Simulation summary

Mg2GeO4 (P-3m1) was studied in r²SCAN, where its elastic tensor component C13 equals 62.01 GPa, its elastic tensor component C33 equals 343.4 GPa and its elastic tensor component C44 equals 69.25 GPa.